Relaxed structures from a DFT study of AlH(CH3)2F adsorbed on Al/Ru-terminated RuAl(110)

They can include metastable forms and reference structures, such as a clean host or a free molecule. Learned potentials proposed many of the starting structures, and made any amorphous part.

A slab (Al33C2FH7Ru32), relaxed in rev-vdW-DF2 with the first 32 atoms held:
75
Lattice="10.3674 0 0 -3.4558 9.7744 0 0 0 25" pbc="T T F"
Ru 0.864 1.222 6
Al 3.456 1.222 6
Ru 6.048 1.222 6
Al 8.639 1.222 6
Al 0 3.665 6
Ru 2.592 3.665 6
Al 5.184 3.665 6
Ru 7.776 3.665 6
Ru -0.864 6.109 6
Al 1.728 6.109 6
Ru 4.32 6.109 6
Al 6.912 6.109 6
Al -1.728 8.553 6
Ru 0.864 8.553 6
Al 3.456 8.553 6
Ru 6.048 8.553 6
Al 0 0 8.116
Ru 2.592 0 8.116
Al 5.184 0 8.116
Ru 7.776 0 8.116
Ru -0.864 2.444 8.116
Al 1.728 2.444 8.116
Ru 4.32 2.444 8.116
Al 6.912 2.444 8.116
Al -1.728 4.887 8.116
Ru 0.864 4.887 8.116
Al 3.456 4.887 8.116
Ru 6.048 4.887 8.116
Ru -2.592 7.331 8.116
Al 0 7.331 8.116
Ru 2.592 7.331 8.116
Al 5.184 7.331 8.116
Ru 0.866 1.218 10.21
Al 3.435 1.192 10.238
Ru 6.032 1.236 10.202
Al 8.622 1.229 10.212
Al 0.002 3.667 10.207
Ru 2.603 3.657 10.202
Al 5.188 3.679 10.228
Ru 7.777 3.669 10.206
Ru -0.859 6.117 10.223
Al 1.731 6.099 10.194
Ru 4.318 6.119 10.207
Al 6.913 6.111 10.204
Ru 0.852 8.537 10.225
Al 3.452 8.568 10.205
Ru 6.044 8.552 10.2
Al -1.72 8.566 10.257
Al 10.262 0.077 12.246
Ru 7.732 0.018 12.306
Al 1.692 2.447 12.31
Ru 4.316 2.419 12.282
Ru 9.468 2.483 12.298
Al 3.516 4.848 12.348
Al -1.695 4.906 12.339
Ru 0.92 4.865 12.277
Ru 6.093 4.932 12.306
Ru -2.584 7.325 12.344
Ru 2.654 7.281 12.266
Al 5.203 7.362 12.343
Al 1.728 9.73 12.29
Al 6.885 2.467 12.351
Al 0.069 7.301 12.37
Ru 2.596 0.049 12.571
H -2.301 8.893 13.2
H 3.819 1.404 14.525
F 0.231 7.258 14.483
Al -1.115 8.387 14.628
C 3.108 0.598 14.783
H 2.282 1.072 15.334
H 3.716 0.021 15.522
H 7.614 7.086 16.1
C -2.295 8.086 16.15
H -3.111 8.825 16.17
H -1.749 8.158 17.104

A slab (Al33C2FH7Ru32), relaxed in rev-vdW-DF2 with the first 32 atoms held:
75
Lattice="10.3674 0 0 -3.4558 9.7744 0 0 0 25" pbc="T T F"
Ru 0.864 1.222 6
Al 3.456 1.222 6
Ru 6.048 1.222 6
Al 8.639 1.222 6
Al 0 3.665 6
Ru 2.592 3.665 6
Al 5.184 3.665 6
Ru 7.776 3.665 6
Ru -0.864 6.109 6
Al 1.728 6.109 6
Ru 4.32 6.109 6
Al 6.912 6.109 6
Al -1.728 8.553 6
Ru 0.864 8.553 6
Al 3.456 8.553 6
Ru 6.048 8.553 6
Al 0 0 8.116
Ru 2.592 0 8.116
Al 5.184 0 8.116
Ru 7.776 0 8.116
Ru -0.864 2.444 8.116
Al 1.728 2.444 8.116
Ru 4.32 2.444 8.116
Al 6.912 2.444 8.116
Al -1.728 4.887 8.116
Ru 0.864 4.887 8.116
Al 3.456 4.887 8.116
Ru 6.048 4.887 8.116
Ru -2.592 7.331 8.116
Al 0 7.331 8.116
Ru 2.592 7.331 8.116
Al 5.184 7.331 8.116
Ru 0.875 1.238 10.226
Al 3.467 1.223 10.195
Ru 6.06 1.214 10.203
Al 8.661 1.252 10.238
Ru 2.585 3.659 10.224
Al 5.183 3.662 10.207
Ru 7.78 3.665 10.21
Ru -0.864 6.113 10.2
Al 1.727 6.108 10.204
Ru 4.318 6.106 10.206
Al 6.899 6.124 10.212
Al 3.443 8.542 10.228
Al -1.744 8.55 10.204
Ru 0.853 8.552 10.208
Ru 6.029 8.563 10.202
Al -0.011 3.653 10.256
Al 8.533 4.961 12.246
Al 0.039 0.016 12.29
Ru 7.795 0.01 12.28
Ru 4.359 2.399 12.277
Al 6.897 2.474 12.312
Ru 0.873 4.881 12.344
Al 3.45 4.851 12.339
Ru 6 4.907 12.297
Al -0.022 7.301 12.343
Ru 2.565 7.274 12.307
Ru 7.744 7.367 12.307
Ru -0.798 9.731 12.266
Al 1.783 9.732 12.348
Al 1.779 2.387 12.373
Al 5.153 7.347 12.351
Ru 9.459 2.424 12.573
H -0.509 4.094 13.2
H 8.599 0.825 14.527
F 1.872 2.253 14.488
Al 0.362 3.15 14.63
C 9.121 1.762 14.79
H 8.402 2.381 15.347
H 9.872 1.378 15.523
H 1.052 5.134 16.088
C 0.268 4.365 16.15
H -0.703 4.884 16.188
H 0.402 3.828 17.103

A slab (Al33C2FH7Ru32), relaxed in rev-vdW-DF2 with the first 32 atoms held:
75
Lattice="10.3674 0 0 -3.4558 9.7744 0 0 0 25" pbc="T T F"
Ru 0.864 1.222 6
Al 3.456 1.222 6
Ru 6.048 1.222 6
Al 8.639 1.222 6
Al 0 3.665 6
Ru 2.592 3.665 6
Al 5.184 3.665 6
Ru 7.776 3.665 6
Ru -0.864 6.109 6
Al 1.728 6.109 6
Ru 4.32 6.109 6
Al 6.912 6.109 6
Al -1.728 8.553 6
Ru 0.864 8.553 6
Al 3.456 8.553 6
Ru 6.048 8.553 6
Al 0 0 8.116
Ru 2.592 0 8.116
Al 5.184 0 8.116
Ru 7.776 0 8.116
Ru -0.864 2.444 8.116
Al 1.728 2.444 8.116
Ru 4.32 2.444 8.116
Al 6.912 2.444 8.116
Al -1.728 4.887 8.116
Ru 0.864 4.887 8.116
Al 3.456 4.887 8.116
Ru 6.048 4.887 8.116
Ru -2.592 7.331 8.116
Al 0 7.331 8.116
Ru 2.592 7.331 8.116
Al 5.184 7.331 8.116
Al 3.463 1.222 10.202
Ru 6.057 1.208 10.196
Al 8.658 1.24 10.218
Ru 2.578 3.655 10.248
Al 5.183 3.662 10.205
Ru 7.779 3.669 10.206
Ru -0.861 6.11 10.201
Al 1.742 6.114 10.174
Ru 4.328 6.104 10.205
Al 6.914 6.117 10.204
Al -1.744 8.549 10.207
Al 3.446 8.538 10.215
Ru 0.857 8.554 10.198
Ru 6.033 8.558 10.209
Ru 0.871 1.238 10.251
Al -0.012 3.651 10.256
Ru 7.775 -0.001 12.272
Ru 4.388 2.399 12.284
Al 6.887 2.472 12.297
Al 3.501 4.853 12.325
Ru 6.051 4.916 12.291
Al 8.63 4.902 12.299
Ru 0.887 4.996 12.329
Ru 2.555 7.272 12.297
Al 5.145 7.343 12.349
Ru 7.742 7.322 12.308
Al -0.048 7.352 12.337
Ru -0.821 9.734 12.278
Al 1.76 9.728 12.342
Al -3.423 9.756 12.317
Al 1.866 2.359 12.456
Ru 9.407 2.387 12.474
H 0.386 3.436 12.819
H 8.683 1.635 14.307
F 1.804 2.574 14.417
Al 0.345 3.622 14.677
C 9.239 2.32 15.015
H 8.438 2.85 15.55
H 9.724 1.593 15.691
H 1.501 5.708 15.697
C 0.649 5.069 15.965
H -0.242 5.707 16.055
H 0.853 4.623 16.954

A slab (Al33C2FH7Ru32), relaxed in rev-vdW-DF2 with the first 32 atoms held:
75
Lattice="10.3674 0 0 -3.4558 9.7744 0 0 0 25" pbc="T T F"
Ru 0.864 1.222 6
Al 3.456 1.222 6
Ru 6.048 1.222 6
Al 8.639 1.222 6
Al 0 3.665 6
Ru 2.592 3.665 6
Al 5.184 3.665 6
Ru 7.776 3.665 6
Ru -0.864 6.109 6
Al 1.728 6.109 6
Ru 4.32 6.109 6
Al 6.912 6.109 6
Al -1.728 8.553 6
Ru 0.864 8.553 6
Al 3.456 8.553 6
Ru 6.048 8.553 6
Al 0 0 8.116
Ru 2.592 0 8.116
Al 5.184 0 8.116
Ru 7.776 0 8.116
Ru -0.864 2.444 8.116
Al 1.728 2.444 8.116
Ru 4.32 2.444 8.116
Al 6.912 2.444 8.116
Al -1.728 4.887 8.116
Ru 0.864 4.887 8.116
Al 3.456 4.887 8.116
Ru 6.048 4.887 8.116
Ru -2.592 7.331 8.116
Al 0 7.331 8.116
Ru 2.592 7.331 8.116
Al 5.184 7.331 8.116
Ru 0.862 1.239 10.245
Al 3.458 1.22 10.202
Ru 6.05 1.216 10.193
Al 8.652 1.232 10.21
Ru 2.575 3.662 10.245
Al 5.182 3.673 10.206
Ru 7.783 3.664 10.203
Ru -0.86 6.103 10.203
Al 1.722 6.094 10.21
Ru 4.317 6.114 10.204
Al 6.91 6.11 10.202
Al -1.735 8.551 10.206
Ru 0.87 8.552 10.193
Al 3.455 8.553 10.213
Ru 6.042 8.553 10.204
Al 0 3.666 10.277
Ru 7.786 0.017 12.276
Ru 4.387 2.407 12.282
Al 6.875 2.484 12.295
Al 3.496 4.856 12.312
Ru 6.047 4.925 12.298
Al 8.625 4.897 12.294
Ru 2.579 7.315 12.276
Ru 7.74 7.318 12.298
Al -0.05 7.352 12.295
Al 5.152 7.353 12.348
Al -3.413 9.746 12.312
Ru -0.807 9.723 12.282
Al 1.765 9.748 12.341
Al 1.881 2.335 12.411
Ru 9.394 2.371 12.453
Ru 0.896 5.014 12.451
H 0.39 3.389 12.757
H 8.617 1.702 14.404
F 1.769 2.416 14.429
H 1.26 5.965 14.404
Al 0.313 3.441 14.605
C 9.17 2.314 15.173
C 0.865 5.242 15.175
H 8.391 2.907 15.674
H 0.044 5.779 15.671
H 9.57 1.549 15.86
H 1.717 5.125 15.865
